Computed values

DFT-r2SCAN run on low-density a-InGaZnO4 (ρ = 5.53 g/cm³), Zn atom (bonded to 4 O; 3.26 Å from the defect) at an O vacancy (charge 0; the missing O was bonded to 2 In and 1 Ga; nearest metals Ga at 1.8 Å, In at 1.8 Å, In at 2.7 Å, Ga at 2.9 Å and Zn at 3.3 Å) (remark: such values missed their lab check; a learned potential made the glass) finished: ⁶⁷Zn quadrupolar coupling constant C_Q = 21.7 MHz, EFG asymmetry parameter η = 0.61
HSE06 on r²SCAN geometries run on a-In–Ga–Zn–O with cation ratio In:Ga:Zn = 2:2:1, Zn atom (with a share of the trapped electrons; neighbours O at 1.95, 2.05 and 2.42 Å; nearest metal In at 2.73 Å; 3.73 Å from the defect) at interstitial H (charge -1; as a hydroxyl; nearest metals Ga at 2.3 Å, Ga at 2.8 Å, In at 2.9 Å, Zn at 2.9 Å and In at 3.3 Å) (remark: such values missed their lab check; a learned potential made the glass; metals trap two of the electrons, and in HSE06 such forms are almost never as stable as charge +1; includes a lasting rearrangement of the glass) finished: ⁶⁷Zn quadrupolar coupling constant C_Q = 28.2 MHz, EFG asymmetry parameter η = 0.71
DFT-r2SCAN run on a-In–Ga–Zn–O with cation ratio In:Ga:Zn = 1:1:4, Zn atom (bonded to 4 O; 3.25 Å from the defect) at interstitial H (charge +1; as a hydroxyl; nearest metals Zn at 2.5 Å, Zn at 2.5 Å, Zn at 2.6 Å, Zn at 2.7 Å and Ga at 3.2 Å) (remark: such values missed their lab check; a learned potential made the glass) finished: ⁶⁷Zn quadrupolar coupling constant C_Q = 17.7 MHz, EFG asymmetry parameter η = 0.40
r²SCAN with semicore states run on amorphous InZnO_x (In/Zn = 5/1), Zn atom (bonded to 4 O at 1.95 to 2.13 Å), defect-free quenched configuration #1 (remark: such values missed their lab check; a learned potential made the glass) finished: ⁶⁷Zn quadrupolar coupling constant C_Q = 21.7 MHz
LAK on r²SCAN geometries run on amorphous In-Zn oxide (In:Zn = 2:1), Zn atom (neighbours O at 1.91, 1.96, 2.04 and 2.06 Å; nearest metal In at 3.02 Å; 2.45 Å from the defect) at interstitial H (charge +1; as a hydroxyl; nearest metals Zn at 2.4 Å, Zn at 2.5 Å, In at 2.6 Å, In at 2.7 Å and In at 2.9 Å) (remark: such values missed their lab check; a learned potential made the glass; the sign means little, as η is near 1) finished: ⁶⁷Zn quadrupolar coupling constant C_Q = -16.5 MHz, EFG asymmetry parameter η = 0.97
HSE06 on r²SCAN geometries run on a-In–Ga–Zn–O with cation ratio In:Ga:Zn = 1:3:6, Zn atom (bonded to 3 O; to 4 O without the defect; 1.43 Å from the defect) at an O vacancy (charge 0; the missing O was bonded to 1 Ga and 3 Zn; nearest metals Zn at 1.4 Å, Zn at 1.6 Å, Zn at 2.0 Å, Ga at 2.5 Å and Zn at 2.9 Å) (remark: such values missed their lab check; a learned potential made the glass) finished: ⁶⁷Zn quadrupolar coupling constant C_Q = 17.4 MHz
DFT-r2SCAN run on amorphous In-Zn oxide (In:Zn = 1:1), Zn atom (bonded to 4 O; 2.47 Å from the defect) at an O vacancy (charge +2; the missing O was bonded to 1 In and 3 Zn; nearest metals Zn at 2.3 Å, Zn at 2.3 Å, Zn at 2.5 Å, In at 2.5 Å and Zn at 3.0 Å) (remark: such values missed their lab check; a learned potential made the glass) finished: ⁶⁷Zn quadrupolar coupling constant C_Q = 44.8 MHz, EFG asymmetry parameter η = 0.68
HSE06 on r²SCAN geometries run on a-In–Ga–Zn–O with cation ratio In:Ga:Zn = 1:3:2, Zn atom (bonded to 5 O at 1.94 to 2.25 Å), defect-free quenched configuration #1 (remark: such values missed their lab check; a learned potential made the glass) finished: ⁶⁷Zn quadrupolar coupling constant C_Q = -21.4 MHz
r²SCAN with semicore states run on amorphous In-Zn oxide (In:Zn = 1:3), Zn atom (bonded to 4 O at 1.96 to 2.00 Å), defect-free, quenched sample 4 (remark: such values missed their lab check; a learned potential made the glass) finished: ⁶⁷Zn quadrupolar coupling constant C_Q = -12.7 MHz
DFT-r2SCAN run on amorphous GaZnO_x (Ga/Zn = 1/2), Zn atom (bonded to 4 O; 3.85 Å from the defect) at an O vacancy holding one H (charge -1; as H on metal; the missing O was bonded to 4 Zn; nearest metals Zn at 1.6 Å, Zn at 1.8 Å, Zn at 1.9 Å, Zn at 2.1 Å and Zn at 2.9 Å) (remark: such values missed their lab check; a learned potential made the glass; it may ionize in a larger cell; metals trap two of the electrons, and in HSE06 such forms are almost never as stable as charge +1) finished: ⁶⁷Zn quadrupolar coupling constant C_Q = 30.9 MHz, EFG asymmetry parameter η = 0.70
DFT-r2SCAN run on a-In–Ga–Zn–O with cation ratio In:Ga:Zn = 5:1:6, Zn atom (bonded to 4 O at 1.91 to 2.10 Å), defect-free quenched configuration #1 (remark: such values missed their lab check; a learned potential made the glass) finished: ⁶⁷Zn quadrupolar coupling constant C_Q = 22.4 MHz, EFG asymmetry parameter η = 0.63
LAK on r²SCAN geometries run on a-In–Ga–Zn–O with cation ratio In:Ga:Zn = 4:2:3, Zn atom (bonded to 4 O; 2.35 Å from the defect) at interstitial H (charge -1; as a hydroxyl; nearest metals Zn at 2.3 Å, Zn at 2.5 Å, Zn at 2.7 Å, In at 2.7 Å and In at 2.8 Å) (remark: such values missed their lab check; a learned potential made the glass; it may ionize in a larger cell; metals trap two of the electrons, and in HSE06 such forms are almost never as stable as charge +1) finished: ⁶⁷Zn quadrupolar coupling constant C_Q = 11.9 MHz
LAK on r²SCAN geometries run on a-In–Ga–Zn–O with cation ratio In:Ga:Zn = 1:1:2, Zn atom (bonded to 4 O; 3.21 Å from the defect) at interstitial H (charge -1; as H on metal; nearest metals Zn at 1.6 Å, Zn at 1.9 Å, Zn at 2.6 Å, Ga at 2.8 Å and Zn at 3.2 Å) (remark: such values missed their lab check; a learned potential made the glass; usually not the lowest form at this charge) finished: ⁶⁷Zn quadrupolar coupling constant C_Q = 13.5 MHz
DFT-r2SCAN run on a-In–Ga–Zn–O with cation ratio In:Ga:Zn = 3:1:2, Zn atom (bonded to 4 O; 2.62 Å from the defect) at interstitial H (charge -1; as a hydroxyl; nearest metals Zn at 2.5 Å, Ga at 2.6 Å, Zn at 2.6 Å, Zn at 2.6 Å and In at 2.7 Å) (remark: such values missed their lab check; a learned potential made the glass; it may ionize in a larger cell; metals trap two of the electrons, and in HSE06 such forms are almost never as stable as charge +1; includes a lasting rearrangement of the glass) finished: ⁶⁷Zn quadrupolar coupling constant C_Q = 16.5 MHz, EFG asymmetry parameter η = 0.69
LAK on r²SCAN geometries run on amorphous Ga-Zn oxide (Ga:Zn = 1:1), Zn atom (bonded to 4 O at 1.89 to 2.05 Å) (the lower in coupling of 2 such), defect-free, quenched sample 1 (remark: such values missed their lab check; a learned potential made the glass; the sign means little, as η is near 1) finished: ⁶⁷Zn quadrupolar coupling constant C_Q = -20.8 MHz
DFT-r2SCAN run on a-In–Ga–Zn–O with cation ratio In:Ga:Zn = 2:1:1, Zn atom (bonded to 4 O; 3.94 Å from the defect) at an O vacancy holding two H (charge 0; as two H on metals; the missing O was bonded to 4 In; nearest metals In at 1.9 Å, In at 2.4 Å, In at 2.6 Å, In at 3.5 Å and In at 3.6 Å) (remark: such values missed their lab check; a learned potential made the glass; includes a lasting rearrangement of the glass) finished: ⁶⁷Zn quadrupolar coupling constant C_Q = 19.3 MHz, EFG asymmetry parameter η = 0.69
HSE06 on r²SCAN geometries run on amorphous InZnO_x (In/Zn = 1/2), Zn atom (bonded to 4 O at 1.90 to 1.99 Å), defect-free quenched configuration #1 (remark: such values missed their lab check; a learned potential made the glass) finished: ⁶⁷Zn quadrupolar coupling constant C_Q = -19.0 MHz
LAK on r²SCAN geometries run on amorphous In-Ga-Zn oxide (In:Ga:Zn = 2:3:1), Zn atom (bonded to 4 O; 3.35 Å from the defect) at an O vacancy holding one H (charge +1; as H on metal; the missing O was bonded to 1 In and 2 Ga; nearest metals Ga at 2.0 Å, In at 2.0 Å, Ga at 2.4 Å, Ga at 3.5 Å and Zn at 3.5 Å) (remark: such values missed their lab check; a learned potential made the glass) finished: ⁶⁷Zn quadrupolar coupling constant C_Q = -23.4 MHz
HSE06 on r²SCAN geometries run on a-In–Ga–Zn–O with cation ratio In:Ga:Zn = 2:1:2, Zn atom (bonded to 4 O; 3.49 Å from the defect) at an O vacancy holding one H (charge +1; as H on metal; the missing O was bonded to 2 In and 2 Zn; nearest metals Zn at 1.8 Å, Zn at 1.9 Å, In at 2.2 Å, In at 2.6 Å and Ga at 3.4 Å) (remark: such values missed their lab check; a learned potential made the glass; the sign means little, as η is near 1) finished: ⁶⁷Zn quadrupolar coupling constant C_Q = -9.5 MHz
HSE06 on r²SCAN geometries run on a-In–Ga–Zn–O with cation ratio In:Ga:Zn = 5:1:3, Zn atom (bonded to 4 O; to 5 O without the defect; 2.62 Å from the defect) at an O vacancy holding two H (charge +2; as one H on metal and a hydroxyl; the missing O was bonded to 3 In and 1 Zn; nearest metals In at 2.0 Å, In at 2.5 Å, In at 2.6 Å, Zn at 2.6 Å and In at 3.6 Å) (remark: such values missed their lab check; a learned potential made the glass) finished: ⁶⁷Zn quadrupolar coupling constant C_Q = 46.3 MHz
LAK on r²SCAN geometries run on amorphous GaZnO_x (Ga/Zn = 1/5), Zn atom (with a share of the trapped electrons; neighbours O at 2.02, 2.06 and 2.17 Å; nearest metal Zn at 2.51 Å; 3.29 Å from the defect) at an O vacancy holding one H (charge -1; as H on metal; the missing O was bonded to 4 Zn; nearest metals Zn at 1.8 Å, Zn at 1.8 Å, Zn at 2.2 Å, Zn at 2.7 Å and Zn at 3.3 Å) (remark: such values missed their lab check; a learned potential made the glass; metals trap two of the electrons, and in HSE06 such forms are almost never as stable as charge +1; the sign means little, as η is near 1) finished: ⁶⁷Zn quadrupolar coupling constant C_Q = 19.6 MHz, EFG asymmetry parameter η = 0.88
DFT-r2SCAN run on amorphous GaZnO_x (Ga/Zn = 5/1), Zn atom (bonded to 4 O; 2.84 Å from the defect) at interstitial H (charge +1; as a hydroxyl; nearest metals Zn at 2.4 Å, Ga at 2.6 Å, Ga at 2.6 Å, Zn at 2.8 Å and Zn at 2.8 Å) (remark: such values missed their lab check; a learned potential made the glass) finished: ⁶⁷Zn quadrupolar coupling constant C_Q = 17.8 MHz, EFG asymmetry parameter η = 0.24
DFT-r2SCAN run on amorphous InZnO_x (In/Zn = 1/5), Zn atom (bonded to 4 O; 3.64 Å from the defect) at an O vacancy (charge +2; the missing O was bonded to 4 Zn; nearest metals Zn at 2.0 Å, Zn at 2.4 Å, Zn at 2.4 Å, Zn at 2.5 Å and Zn at 3.2 Å) (remark: such values missed their lab check; a learned potential made the glass; includes a lasting rearrangement of the glass) finished: ⁶⁷Zn quadrupolar coupling constant C_Q = 23.0 MHz, EFG asymmetry parameter η = 0.29